GGA-PBEsol predicts that ordered Sn0.25Si0.75 (space group Pmmn, no. 59) (-2.25% biaxial strain in the (010) plane) (remark: without LO-TO splitting) has a maximum zone-center phonon frequency (no LO-TO splitting) of 499 cm-1.
PET-OMAD-S (machine-learned potential) gives Ba2AlGa3Te8 (space group P-42m) a G_VRH of 13.71 GPa, an E_VRH of 34.39 GPa, a maximum phonon frequency at Γ (simulation cell) of 313.6 cm-1, an alloy formation enthalpy from the P4/nbm parent compounds BaAl2Te4 and BaGa2Te4 of -0.271 meV atom⁻¹, a Hill-averaged Poisson ratio of 0.254 and a longitudinal wave velocity of the polycrystalline aggregate of 2.772 km s⁻¹.
r²SCAN gives Zn3CdS4 (space group P-43m) (remark: without LO-TO splitting) a maximum zone-center phonon frequency (no LO-TO splitting) of 324 cm-1.
AM05+U predicts that GdCuOSe (space group P4/nmm, no. 129) (+2.25% uniaxial strain along [100]) has a maximum site-projected spin moment of 6.865 Bohr magnetons.